B4 La1 Ru1 [Pbam]
functional: r2SCAN
⟨ε_2^inter⟩ (800–2500 nm): 16

Al1 B1 Ir2 Y1 [Cmcm]
functional: r2SCAN
⟨ε_2^inter⟩ (800–2500 nm): 30